{"compound": "orthorhombic Cd3SSeTe", "space_group": "Imm2, No. 44", "method": "Stillinger-Weber (force field)", "lowest Γ-point phonon frequency excluding acoustic modes (imaginary reported as negative) [cm⁻¹]": 74.23}
{"compound": "hexagonal HfN2V", "space_group": "P-6m2, No. 187", "system": "in the HfTiN2 lattice", "method": "PBEsol", "calculated energy gap [eV]": 0.0}